Relaxed structures from a DFT study of Au on Ga's site in Ga3AlAs4 (P-43m)

They can include metastable forms and reference structures, such as a clean host or a free molecule. Learned potentials proposed many of the starting structures, and made any amorphous part.

A periodic cell (Al6As24AuGa17), relaxed in r2SCAN:
48
Lattice="-5.6712 -5.6712 5.6712 -5.6712 5.6712 5.6712 -5.6712 0 -11.3425" pbc="T T T"
As -7.07 -1.36 -9.901
Ga -8.498 0.082 -8.499
As -9.87 -1.409 -7.091
As -7.189 1.527 -6.991
Ga -8.383 -2.835 -5.76
Al -11.343 -5.595 -5.658
Al -11.351 -0.071 -5.66
Al -5.665 0.075 -5.683
Ga -8.625 2.843 -5.587
As -9.82 -4.144 -4.349
As -7.049 -1.405 -4.28
As -9.979 1.358 -4.204
Ga -5.715 2.826 -2.862
Au -11.34 -2.845 -2.835
Ga -14.162 -0.074 -2.847
Ga -8.521 -0.076 -2.828
Ga -2.832 -0.024 -2.835
Ga -11.339 2.851 -2.836
As -12.699 1.358 -1.471
As -4.243 -1.425 -1.4
As -7.115 1.397 -1.433
As -9.936 4.311 -1.44
As -9.828 -1.524 -1.313
Al -11.329 -0.069 -0.01
Al -5.681 -0.002 0
Ga -8.524 2.852 -0.035
Ga -8.409 -2.86 0.099
As -9.908 -4.251 1.441
As -12.809 -1.409 1.422
As -9.921 1.406 1.388
As -4.282 1.43 1.402
As -7.096 4.244 1.403
As -7.037 -1.409 1.471
Ga -8.506 0.01 2.836
Ga -14.179 0.082 2.828
Ga -11.317 2.836 2.83
Ga -5.694 2.834 2.845
Ga -5.623 -2.842 2.859
As -7.098 -4.248 4.231
As -9.975 -1.41 4.202
As -12.728 1.43 4.271
As -7.09 1.405 4.285
As -4.293 4.267 4.278
Ga -8.6 -2.861 5.572
Al -11.33 -0.002 5.674
Ga -8.485 2.854 5.705
As -7.186 -1.525 6.99
As -9.895 1.399 7.102

A periodic cell (Al6As24AuGa17, atomic moments summing to 1.2 μB), relaxed in r2SCAN:
48
Lattice="-5.6712 -5.6712 5.6712 -5.6712 5.6712 5.6712 -5.6712 0 -11.3425" pbc="T T T"
As -7.08 -1.386 -9.912
Ga -8.517 0.013 -8.489
As -7.195 1.433 -7.003
Al -11.332 -5.644 -5.666
Ga -8.444 -2.837 -5.726
Al -11.328 -0.016 -5.658
Al -5.678 0.028 -5.677
Ga -8.566 2.837 -5.618
As -9.81 -4.246 -4.339
As -7.074 -1.418 -4.266
As -9.951 1.41 -4.221
Ga -8.493 -0.009 -2.851
Au -11.335 -2.982 -2.843
Ga -5.667 -2.832 -2.836
Ga -2.831 -0.005 -2.835
Ga -11.341 2.849 -2.836
As -9.893 -1.409 -1.404
As -4.25 -1.418 -1.413
As -12.729 1.411 -1.45
As -7.09 1.423 -1.426
As -9.931 4.284 -1.429
Ga -8.489 -2.849 0.001
Al -11.354 -0.014 -0.008
Al -5.675 0.003 -0.005
Ga -8.515 2.849 -0.017
As -9.913 -4.255 1.417
As -12.754 -1.431 1.419
As -7.09 -1.407 1.42
As -9.925 1.417 1.404
As -4.264 1.412 1.416
As -7.086 4.25 1.416
Ga -11.329 -2.839 2.829
Ga -5.679 -2.835 2.841
Ga -14.16 0.009 2.82
Ga -8.506 0.014 2.836
Ga -5.669 2.835 2.836
As -7.093 -4.252 4.255
As -9.924 -1.408 4.252
As -4.255 -1.428 4.256
As -12.744 1.413 4.254
As -7.083 1.415 4.269
As -4.267 4.253 4.265
Ga -8.52 -2.847 5.667
Al -11.337 0.004 5.678
Ga -8.494 2.85 5.687
As -7.124 -1.409 7.082
As -9.922 1.426 7.096
Ga -8.52 -0.004 8.52

A periodic cell (Al6As24AuGa17, charge +2), relaxed in r2SCAN:
48
Lattice="-5.6712 -5.6712 5.6712 -5.6712 5.6712 5.6712 -5.6712 0 -11.3425" pbc="T T T"
As -7.082 -1.373 -9.917
As -7.24 1.511 -6.983
Ga -8.403 -2.809 -5.802
Al -11.314 -0.042 -5.672
Al -5.667 0.052 -5.685
Ga -8.628 2.87 -5.569
As -9.789 -4.167 -4.377
As -7.079 -1.416 -4.297
As -9.979 1.392 -4.217
As -4.255 1.412 -4.237
Ga -8.513 -0.042 -2.885
Au -11.343 -3.036 -2.85
Ga -14.192 -0.041 -2.809
Ga -2.846 -0.039 -2.846
Ga -5.695 2.808 -2.836
Ga -11.35 2.853 -2.847
As -12.721 1.392 -1.478
As -9.906 -1.46 -1.398
As -4.263 -1.439 -1.424
As -7.132 1.393 -1.432
As -9.951 4.296 -1.439
Ga -8.478 -2.903 0.028
Al -11.392 -0.037 -0.011
Al -5.689 -0.018 -0.021
Ga -8.531 2.842 -0.031
As -12.787 -1.421 1.433
As -7.099 -1.413 1.413
As -9.928 1.394 1.38
As -4.3 1.415 1.402
As -7.098 4.231 1.41
Ga -5.667 -2.856 2.812
Ga -14.177 0.029 2.846
Ga -8.524 -0.009 2.828
Ga -2.852 0.038 2.811
Ga -11.342 2.827 2.808
Ga -5.697 2.823 2.847
As -7.104 -4.256 4.217
As -9.945 -1.419 4.244
As -4.247 -1.421 4.224
As -12.737 1.415 4.252
As -7.108 1.388 4.279
As -4.29 4.259 4.275
Ga -8.555 -2.906 5.622
Al -5.699 -5.622 5.665
Al -11.347 -0.016 5.678
Ga -8.501 2.844 5.686
As -7.139 -1.466 7.057
As -9.903 1.397 7.085

A periodic cell (Al6As24AuGa17, charge +2, atomic moments summing to 1.2 μB), relaxed in r2SCAN:
48
Lattice="-5.6712 -5.6712 5.6712 -5.6712 5.6712 5.6712 -5.6712 0 -11.3425" pbc="T T T"
As -7.083 -1.396 -9.914
As -9.9 -1.413 -7.093
As -7.178 1.453 -7.021
Ga -8.423 -2.802 -5.735
Al -11.322 -0.022 -5.679
Al -5.62 0.041 -5.676
Ga -8.586 2.87 -5.612
As -9.838 -4.211 -4.311
As -7.055 -1.406 -4.278
As -9.955 1.387 -4.225
Ga -8.482 -0.018 -2.871
Au -11.342 -2.82 -2.83
Ga -14.201 -0.017 -2.804
Ga -2.83 -0.028 -2.837
Ga -5.693 2.827 -2.838
Ga -11.34 2.853 -2.836
As -4.244 -1.421 -1.41
As -12.727 1.39 -1.447
As -7.104 1.406 -1.419
As -9.926 4.275 -1.428
As -9.836 -1.451 -1.341
Al -11.363 -0.019 0.01
Al -5.678 -0.014 -0.009
Ga -8.507 2.843 -0.015
Ga -8.431 -2.892 0.069
As -9.912 -4.246 1.446
As -12.783 -1.413 1.426
As -7.066 -1.409 1.44
As -9.906 1.407 1.398
As -4.287 1.425 1.408
As -7.089 4.245 1.413
Ga -5.643 -2.843 2.832
Ga -8.505 -0.004 2.834
Ga -2.843 0.03 2.796
Ga -11.312 2.831 2.828
Ga -5.696 2.83 2.845
Ga -14.163 0.029 2.874
As -7.093 -4.243 4.226
As -9.945 -1.409 4.229
As -12.72 1.424 4.262
As -7.1 1.404 4.274
As -4.288 4.266 4.279
Ga -8.575 -2.89 5.598
Al -5.717 -5.628 5.676
Al -11.332 -0.014 5.681
Ga -8.5 2.842 5.682
As -7.18 -1.453 7.022
As -9.906 1.408 7.087

A periodic cell (Al6As24AuGa17, charge +4), relaxed in r2SCAN:
48
Lattice="-5.6712 -5.6712 5.6712 -5.6712 5.6712 5.6712 -5.6712 0 -11.3425" pbc="T T T"
As -7.18 1.413 -7.06
Ga -8.462 -2.779 -5.731
Al -5.608 0.019 -5.682
Ga -8.573 2.883 -5.631
As -9.866 -4.245 -4.285
As -7.072 -1.412 -4.282
As -9.956 1.398 -4.245
Ga -8.468 0.014 -2.902
Ga -2.846 -0.041 -2.85
Au -11.353 -2.816 -2.835
Ga -11.355 2.848 -2.842
Ga -5.683 2.813 -2.832
As -9.85 -1.427 -1.38
As -4.256 -1.425 -1.428
As -12.759 1.402 -1.439
As -7.108 1.41 -1.421
As -9.929 4.246 -1.423
Ga -8.447 -2.922 0.043
Al -11.395 -0.004 0.009
Al -5.688 -0.029 -0.027
Al -0.088 0.018 -0.005
Ga -8.507 2.82 -0.003
As -9.922 -4.248 1.435
As -12.776 -1.425 1.425
As -7.088 -1.413 1.413
As -9.905 1.392 1.397
As -4.304 1.417 1.411
As -7.099 4.242 1.413
Ga -5.675 -2.864 2.81
Ga -8.518 -0.036 2.822
Ga -2.861 -0.009 2.759
Ga -11.322 2.817 2.808
Ga -5.711 2.821 2.842
Ga -14.169 -0.011 2.895
As -7.112 -4.249 4.219
As -9.944 -1.414 4.236
As -4.265 -1.424 4.231
As -12.724 1.416 4.244
As -7.117 1.387 4.249
As -4.293 4.261 4.272
Ga -8.58 -2.916 5.608
Al -5.644 -0.007 5.645
Ga -8.524 2.808 5.645
Al -11.346 -0.033 5.678
As -7.183 -1.431 7.042
As -9.928 1.409 7.066
As -7.111 4.241 7.076
Ga -8.566 0.01 8.55

A periodic cell (Al6As24AuGa17, charge -2), relaxed in r2SCAN:
48
Lattice="-5.6712 -5.6712 5.6712 -5.6712 5.6712 5.6712 -5.6712 0 -11.3425" pbc="T T T"
As -7.075 -1.394 -9.926
Ga -8.502 -0.002 -8.455
As -9.928 -1.431 -7.061
As -7.1 1.386 -7.068
Ga -8.499 -2.888 -5.66
Al -5.711 -0.004 -5.67
Ga -8.499 2.786 -5.701
As -9.892 -4.292 -4.292
As -7.095 -1.426 -4.235
As -9.926 1.418 -4.249
Au -11.33 -2.838 -2.854
Ga -5.678 -2.819 -2.818
Ga -8.507 0.007 -2.799
Ga -2.828 0.021 -2.843
Ga -11.331 2.833 -2.847
As -7.102 -4.246 -1.427
As -9.895 -1.375 -1.395
As -4.249 -1.394 -1.413
As -12.739 1.42 -1.444
As -7.056 1.453 -1.425
As -9.923 4.277 -1.431
Ga -8.51 -2.779 -0.017
Al -16.958 -0.008 -0.016
Al -11.301 0.013 -0.018
Al -5.658 0.031 0.009
Ga -8.506 2.858 -0.019
As -9.914 -4.25 1.395
As -12.738 -1.431 1.374
As -7.07 -1.398 1.43
As -4.216 1.427 1.405
As -9.926 1.457 1.426
As -7.078 4.278 1.398
Ga -11.328 -2.817 2.799
Ga -14.165 -0.007 2.77
Ga -8.498 0.033 2.826
Ga -5.648 2.848 2.795
Ga -5.671 -2.814 2.855
As -9.929 -1.396 4.224
As -7.071 1.459 4.227
As -7.079 -4.253 4.258
Al -11.339 0.03 5.649
Ga -8.482 -2.777 5.662
Al -5.696 0.014 5.67
Ga -8.491 2.858 5.674
As -7.101 -1.373 7.046
As -9.941 1.453 7.083
Ga -8.49 0.005 8.451
As -9.904 -1.428 9.886

A periodic cell (Al6As24AuGa17, charge -1, atomic moments summing to 0.6 μB), relaxed in r2SCAN:
48
Lattice="-5.6712 -5.6712 5.6712 -5.6712 5.6712 5.6712 -5.6712 0 -11.3425" pbc="T T T"
As -7.068 -1.381 -9.908
Ga -8.496 0.035 -8.474
As -9.896 -1.419 -7.069
As -9.931 4.254 -7.08
As -7.148 1.451 -7.016
Al -11.312 -5.635 -5.662
Ga -8.436 -2.863 -5.708
Al -5.682 0.035 -5.669
Ga -8.562 2.811 -5.629
As -9.847 -4.22 -4.314
As -7.065 -1.42 -4.255
As -9.95 1.382 -4.212
Au -11.334 -2.84 -2.834
Ga -5.659 -2.826 -2.82
Ga -8.507 -0.045 -2.805
Ga -2.821 0 -2.83
Ga -11.332 2.841 -2.831
As -12.715 1.384 -1.452
As -7.075 -4.247 -1.405
As -4.242 -1.408 -1.399
As -7.084 1.423 -1.422
As -9.926 4.291 -1.425
As -9.852 -1.454 -1.336
Al -11.313 -0.032 -0.005
Al -5.668 0.012 0.012
Ga -8.511 2.853 -0.017
Ga -8.451 -2.827 0.057
As -9.908 -4.253 1.431
As -12.773 -1.422 1.408
As -9.922 1.43 1.416
As -4.247 1.425 1.412
As -7.08 4.259 1.41
As -7.051 -1.404 1.461
Ga -11.355 -2.83 2.813
Ga -14.171 0.035 2.808
Ga -8.499 0.022 2.841
Ga -5.663 2.843 2.831
Ga -5.643 -2.826 2.865
As -9.949 -1.404 4.22
As -7.084 -4.248 4.256
As -7.074 1.431 4.265
Ga -8.544 -2.82 5.624
Al -11.33 0.013 5.67
Al -5.687 -0.033 5.688
Ga -8.486 2.855 5.696
As -7.15 -1.45 7.025
As -9.916 1.427 7.101
Ga -8.493 -0.036 8.483

A periodic cell (Al6As24AuGa17, charge +1, atomic moments summing to 0.6 μB), relaxed in r2SCAN:
48
Lattice="-5.6712 -5.6712 5.6712 -5.6712 5.6712 5.6712 -5.6712 0 -11.3425" pbc="T T T"
As -7.064 -1.362 -9.899
Ga -8.496 0.067 -8.507
As -9.886 -1.405 -7.1
As -9.951 4.274 -7.055
As -7.213 1.519 -6.964
Ga -8.377 -2.805 -5.777
Al -11.348 -5.601 -5.659
Al -11.316 -0.042 -5.658
Al -5.651 0.07 -5.673
Ga -8.616 2.874 -5.562
As -9.78 -4.157 -4.367
As -7.05 -1.402 -4.278
As -9.967 1.388 -4.202
Ga -8.501 -0.043 -2.854
Au -11.331 -2.987 -2.836
Ga -14.17 -0.041 -2.814
Ga -2.824 -0.02 -2.831
Ga -5.69 2.832 -2.832
Ga -11.332 2.861 -2.83
As -12.699 1.385 -1.465
As -9.865 -1.476 -1.362
As -4.239 -1.423 -1.404
As -7.111 1.404 -1.422
As -9.931 4.313 -1.433
Al -11.352 -0.038 -0.002
Al -5.673 -0.002 -0.004
Ga -8.516 2.857 -0.024
Ga -8.445 -2.878 0.061
As -12.781 -1.402 1.44
As -7.065 -1.406 1.439
As -9.909 1.406 1.393
As -4.28 1.426 1.414
As -7.084 4.245 1.415
As -9.908 -4.245 1.45
Ga -5.636 -2.838 2.838
Ga -8.498 0.008 2.841
Ga -14.161 0.068 2.848
Ga -11.314 2.84 2.829
Ga -5.681 2.84 2.854
As -7.085 -4.242 4.233
As -9.934 -1.41 4.242
As -12.717 1.431 4.271
As -7.084 1.405 4.29
Ga -8.555 -2.882 5.62
Al -11.325 -0.003 5.685
Ga -8.481 2.856 5.702
As -7.139 -1.478 7.047
As -9.889 1.406 7.101

A periodic cell (Al6As24AuGa17, charge +1, atomic moments summing to 1.8 μB), relaxed in r2SCAN:
48
Lattice="-5.6712 -5.6712 5.6712 -5.6712 5.6712 5.6712 -5.6712 0 -11.3425" pbc="T T T"
As -7.149 1.366 -7.044
Ga -8.484 -2.821 -5.685
Al -11.322 0.013 -5.681
Al -5.638 -0.007 -5.663
Ga -8.528 2.848 -5.657
As -9.869 -4.297 -4.29
As -7.082 -1.416 -4.255
As -9.93 1.415 -4.242
Ga -8.48 0.017 -2.853
Au -11.344 -2.836 -2.829
Ga -2.833 -0.007 -2.837
Ga -11.34 2.844 -2.834
As -9.866 -1.38 -1.369
As -4.25 -1.413 -1.416
As -12.753 1.418 -1.425
As -7.077 1.425 -1.418
As -9.916 4.25 -1.416
Ga -8.474 -2.861 0.019
Al -11.361 0.014 0.012
Al -5.672 -0.003 -0.005
Al -0.033 -0.005 -0.006
Ga -8.496 2.836 -0.001
As -9.914 -4.252 1.421
As -12.752 -1.427 1.415
As -7.084 -1.406 1.423
As -9.914 1.421 1.415
As -4.267 1.417 1.418
As -7.087 4.256 1.418
Ga -11.327 -2.837 2.834
Ga -5.676 -2.838 2.833
Ga -8.503 0.005 2.835
Ga -2.854 -0.019 2.811
Ga -11.33 2.837 2.836
Ga -5.677 2.839 2.833
Ga -14.155 -0.017 2.861
As -7.092 -4.251 4.247
As -9.925 -1.404 4.247
As -4.261 -1.427 4.259
As -12.739 1.417 4.254
As -7.09 1.421 4.255
As -4.258 4.257 4.259
Ga -8.533 -2.861 5.648
Al -11.339 -0.004 5.677
Ga -8.51 2.835 5.668
As -7.144 -1.382 7.043
As -9.929 1.425 7.084
As -7.093 4.248 7.089
Ga -8.528 0.017 8.524

A periodic cell (Al6As24AuGa17, charge +3, atomic moments summing to 0.6 μB), relaxed in r2SCAN:
48
Lattice="-5.6712 -5.6712 5.6712 -5.6712 5.6712 5.6712 -5.6712 0 -11.3425" pbc="T T T"
As -7.204 1.448 -7.029
Ga -8.439 -2.8 -5.761
Al -11.316 -0.022 -5.686
Al -5.63 0.028 -5.684
Ga -8.595 2.871 -5.61
As -9.833 -4.218 -4.323
As -7.078 -1.414 -4.292
As -9.965 1.395 -4.234
As -4.253 1.417 -4.237
Ga -8.485 -0.009 -2.893
Au -11.35 -2.883 -2.843
Ga -2.845 -0.041 -2.848
Ga -11.352 2.849 -2.844
Ga -5.69 2.811 -2.836
As -12.741 1.396 -1.455
As -9.867 -1.432 -1.382
As -4.259 -1.432 -1.427
As -7.116 1.403 -1.425
As -9.935 4.27 -1.434
Ga -8.461 -2.915 0.035
Al -11.391 -0.02 0.001
Al -5.688 -0.025 -0.023
Al -0.062 0.027 -0.005
Ga -8.52 2.829 -0.017
As -12.782 -1.425 1.424
As -7.093 -1.415 1.412
As -1.427 -1.404 1.418
As -9.917 1.395 1.392
As -4.305 1.413 1.407
As -7.099 4.234 1.411
Ga -5.673 -2.861 2.811
Ga -8.521 -0.025 2.824
Ga -2.861 0.009 2.783
Ga -11.332 2.825 2.808
Ga -5.703 2.823 2.845
Ga -14.165 0.007 2.873
As -7.108 -4.253 4.22
As -9.945 -1.418 4.239
As -4.258 -1.425 4.231
As -12.727 1.416 4.249
As -7.114 1.389 4.262
As -4.29 4.261 4.274
Ga -8.572 -2.914 5.615
Al -11.346 -0.026 5.679
Ga -8.513 2.828 5.665
As -7.173 -1.438 7.045
As -9.918 1.405 7.074
Ga -8.549 -0.009 8.542

A periodic cell (Al12As48AuGa35), relaxed in r2SCAN:
96
Lattice="5.6712 11.3425 5.6712 5.6712 5.6712 -11.3425 -5.6712 11.3425 -5.6712" pbc="T T T"
Ga 2.827 11.361 -14.18
Ga -0.005 14.216 -14.177
Ga 2.827 22.619 -14.156
As 1.409 15.653 -12.777
As 4.251 12.755 -12.741
As 4.252 24.097 -12.747
Al -0.005 11.356 -11.353
Ga 2.823 14.197 -11.364
Al 5.649 11.288 -11.334
Al -0.012 17.066 -11.348
Ga 2.91 19.828 -11.271
Al 5.68 22.693 -11.329
As 4.176 9.862 -9.987
As 1.419 12.774 -9.951
As 7.078 12.707 -9.913
As -1.425 15.624 -9.937
As 4.256 15.584 -9.922
As 1.433 18.426 -9.906
As 4.289 21.284 -9.888
As 7.084 24.136 -9.926
Ga 2.843 5.749 -8.493
Au 5.672 8.504 -8.506
Ga 2.831 11.306 -8.545
Ga -2.832 11.354 -8.519
Ga 5.669 14.141 -8.509
Ga 0.018 14.191 -8.545
Ga 2.843 16.994 -8.492
Ga 0.003 19.844 -8.497
Ga 5.674 19.838 -8.503
Ga 2.842 22.697 -8.498
As 1.402 9.935 -7.093
As 4.264 12.708 -7.1
As -1.369 12.761 -7.14
As 1.432 15.574 -7.086
As 7.081 15.587 -7.095
As 4.257 18.426 -7.086
As 9.907 18.438 -7.105
As 1.421 21.275 -7.09
As 7.053 21.288 -7.124
As 4.254 24.133 -7.086
As 4.183 7.174 -6.992
As 7.168 9.836 -6.996
Ga 2.829 2.855 -5.671
Ga -2.84 8.529 -5.674
Al 5.68 11.281 -5.678
Al -0.002 11.35 -5.678
Ga 2.848 14.134 -5.677
Ga -2.766 14.18 -5.742
Ga 8.511 14.191 -5.66
Al 0.019 16.998 -5.668
Al 5.662 16.996 -5.674
Ga 2.838 19.848 -5.673
Ga 8.447 19.858 -5.734
Ga 2.758 8.528 -5.605
As -1.421 9.946 -4.258
As -4.18 12.838 -4.335
As 7.087 12.752 -4.264
As -1.399 15.591 -4.258
As 4.249 15.583 -4.258
As 1.417 18.434 -4.258
As 7.065 18.442 -4.276
As 4.251 21.28 -4.27
As 1.365 7.087 -4.221
As 4.242 9.923 -4.233
As 1.417 12.747 -4.248
As 9.925 15.65 -4.246
Ga -2.844 11.408 -2.863
Ga 2.827 5.682 -2.838
Ga -0.03 8.519 -2.815
Ga 2.838 11.341 -2.814
Ga 0.014 14.176 -2.826
Ga 5.675 14.177 -2.836
Ga 2.836 17.013 -2.838
Ga 0 19.847 -2.828
Ga 5.658 19.855 -2.841
As 1.422 4.254 -1.426
As 4.265 7.072 -1.411
As 1.424 9.906 -1.403
As -1.391 12.752 -1.403
As 4.258 12.763 -1.405
As 1.419 15.609 -1.412
As 7.087 15.625 -1.423
As 4.247 18.439 -1.42
As 1.41 21.299 -1.415
Al 0.004 0.059 0.006
Ga 2.831 8.462 0.012
Al 0.011 11.32 0.007
Al 5.668 11.33 0.002
Ga 2.834 14.181 0.005
Al 5.654 17.021 0.003
As 4.246 9.91 1.417
As 1.413 12.757 1.411
As 7.078 12.765 1.406
As 4.24 15.607 1.419
Ga 2.828 11.331 2.826
Ga 5.668 14.181 2.828

A periodic cell (Al12As48AuGa35, charge -2), relaxed in r2SCAN:
96
Lattice="5.6712 11.3425 5.6712 5.6712 5.6712 -11.3425 -5.6712 11.3425 -5.6712" pbc="T T T"
Ga 2.831 11.346 -14.168
Ga 0.003 14.189 -14.175
Ga 2.834 22.673 -14.126
As 4.253 12.771 -12.758
As 1.418 15.619 -12.766
As 4.242 18.428 -12.757
Ga 2.825 19.889 -11.356
Ga 2.855 8.55 -11.323
Al 0.007 11.341 -11.347
Al 5.632 11.323 -11.331
Ga 2.824 14.181 -11.35
Al -0.045 17.012 -11.349
Al 5.674 22.687 -11.334
As 4.236 9.95 -9.942
As 7.086 12.736 -9.922
As 1.405 12.773 -9.934
As -1.422 15.586 -9.902
As 4.255 15.594 -9.924
As 1.411 18.43 -9.947
As 7.08 18.423 -9.922
As 4.264 21.267 -9.917
Ga 2.848 11.33 -8.551
Ga 2.842 5.676 -8.453
Ga 0.022 8.496 -8.507
Au 5.673 8.495 -8.506
Ga -2.813 11.336 -8.506
Ga 0.001 14.166 -8.516
Ga 5.676 14.162 -8.504
Ga 2.829 17.02 -8.516
Ga 8.518 17.018 -8.494
Ga -0.001 19.839 -8.515
Ga 5.673 19.858 -8.504
Ga 2.842 22.69 -8.51
As 4.229 7.058 -7.056
As 1.448 9.912 -7.093
As 7.114 9.95 -7.066
As -1.375 12.743 -7.099
As 4.262 12.74 -7.087
As 1.419 15.592 -7.095
As 7.091 15.595 -7.086
As 4.265 18.421 -7.089
As 9.933 18.426 -7.065
As 1.419 21.268 -7.094
As 7.08 21.263 -7.097
As 4.255 24.107 -7.083
Ga 2.831 2.835 -5.661
Ga 2.845 8.444 -5.67
Ga -2.821 8.507 -5.674
Al -5.623 11.337 -5.665
Al 0.021 11.312 -5.686
Al 5.718 11.326 -5.675
Ga -2.832 14.109 -5.662
Ga 2.844 14.164 -5.679
Ga 8.524 14.183 -5.656
Al -0.006 16.985 -5.666
Al 5.686 17.013 -5.657
Ga 2.84 19.839 -5.678
Al 0 5.659 -5.648
As -1.388 9.912 -4.257
As 4.257 9.919 -4.269
As -4.23 12.727 -4.286
As 1.416 12.751 -4.257
As -1.434 15.591 -4.251
As 4.256 15.592 -4.252
As 1.416 18.417 -4.27
As 7.108 18.427 -4.255
As 4.263 21.258 -4.263
As 1.4 7.076 -4.224
As 7.082 12.778 -4.242
As 9.929 15.618 -4.246
Ga -2.837 11.348 -2.884
Ga 0.003 2.828 -2.814
Ga 2.823 5.651 -2.819
Ga -0.006 8.491 -2.829
Ga 2.84 11.32 -2.84
Ga -0.012 14.167 -2.836
Ga 5.666 14.17 -2.816
Ga 2.839 17.009 -2.834
Ga 0.02 19.842 -2.842
As 1.42 4.24 -1.389
As 4.259 7.078 -1.411
As 1.415 9.917 -1.413
As 4.246 12.745 -1.411
As 1.413 15.596 -1.417
As 7.063 15.584 -1.404
As -1.39 18.45 -1.414
As 4.266 18.419 -1.414
As 1.431 21.256 -1.442
Ga 2.83 8.487 0.013
Al -0.007 11.341 -0.006
Al 5.674 11.333 0.005
Ga 2.83 14.168 0.007
As 4.255 9.922 1.418
As 7.086 12.751 1.423
As 4.243 15.588 1.428
As 1.421 18.439 1.414

A periodic cell (Al12As48AuGa35, charge -1, atomic moments summing to 0.6 μB), relaxed in r2SCAN:
96
Lattice="5.6712 11.3425 5.6712 5.6712 5.6712 -11.3425 -5.6712 11.3425 -5.6712" pbc="T T T"
Ga 0.001 14.179 -14.179
As 1.423 15.592 -12.761
As 4.234 18.421 -12.755
Ga 2.838 8.539 -11.348
Al 5.635 11.333 -11.335
Ga 2.833 14.17 -11.347
Al 0.005 17.001 -11.337
Al 5.659 17.007 -11.345
Ga 2.832 19.878 -11.336
Al 5.673 22.679 -11.336
As 4.21 9.945 -9.954
As 7.078 12.736 -9.918
As 1.394 12.771 -9.929
As -1.43 15.596 -9.914
As 4.25 15.588 -9.922
As 1.419 18.427 -9.927
As 7.079 18.424 -9.926
As 4.263 21.269 -9.911
Ga 2.85 5.67 -8.506
Au 5.705 8.543 -8.537
Ga 2.839 11.348 -8.549
Ga 8.486 11.324 -8.462
Ga -0.018 14.172 -8.509
Ga 5.671 14.161 -8.501
Ga 2.83 17.005 -8.502
Ga 8.507 17.01 -8.5
Ga -0.006 19.834 -8.508
Ga 5.669 19.852 -8.504
Ga 2.835 22.689 -8.506
As 4.269 7.039 -7.084
As 1.436 9.922 -7.107
As -1.42 12.744 -7.081
As 4.255 12.744 -7.087
As 1.408 15.583 -7.089
As 7.089 15.588 -7.086
As 4.26 18.419 -7.087
As 9.923 18.423 -7.079
As 1.414 21.261 -7.093
As 7.077 21.269 -7.107
As 4.252 24.105 -7.085
As 7.101 9.947 -7.023
Al 0.005 5.668 -5.662
Ga 2.875 8.498 -5.701
Al 0.014 11.322 -5.684
Al 5.699 11.35 -5.657
Ga 2.839 14.163 -5.675
Ga 8.513 14.165 -5.665
Al -0.022 16.976 -5.664
Al 5.681 17.006 -5.663
Ga 2.828 19.83 -5.677
Al 5.671 22.68 -5.679
Ga -2.87 14.134 -5.641
As 1.435 7.084 -4.26
As -1.397 9.909 -4.27
As 4.261 9.928 -4.256
As -4.263 12.667 -4.269
As 1.414 12.75 -4.256
As 4.256 15.589 -4.254
As 9.925 15.592 -4.264
As 1.404 18.404 -4.269
As 7.101 18.429 -4.265
As 4.257 21.254 -4.267
As 7.08 12.778 -4.235
As -1.446 15.579 -4.236
Ga 0.013 8.503 -2.852
Ga -2.832 11.322 -2.863
Ga -2.835 5.674 -2.837
Ga 2.823 5.657 -2.82
Ga 2.836 11.328 -2.833
Ga -0.014 14.157 -2.828
Ga 5.673 14.181 -2.816
Ga 2.835 16.998 -2.838
Ga 0.001 19.824 -2.846
Ga 5.683 19.836 -2.841
Ga 2.844 22.669 -2.843
As 1.421 21.243 -1.45
As 1.402 4.243 -1.397
As -1.405 7.096 -1.432
As 4.248 7.076 -1.405
As 1.413 9.918 -1.412
As 4.252 12.751 -1.411
As 1.412 15.589 -1.419
As 7.083 15.602 -1.411
As -1.407 18.427 -1.416
As 4.261 18.417 -1.423
Ga 2.824 8.487 0.015
Al 5.67 11.327 0.002
Ga 2.832 14.168 0.006
Ga 8.502 14.177 0.003
Ga 2.843 19.841 -0.012
Al 0.016 22.65 -0.024
As 4.25 9.916 1.419
As 7.084 12.75 1.415
As 4.254 15.591 1.419
As 1.419 18.434 1.409
Ga 5.669 14.163 2.848
